[GGA-PBEsol] BiLiSrTe3 (P21/m, No. 11): heat of formation = -0.88 eV/atom
[HSE] ordered Cs0.5K0.5InI2 (P2/m, No. 10): theoretical largest gap near EF = 2.979 eV, theoretical energy gap between occupied and unoccupied states = 2.979 eV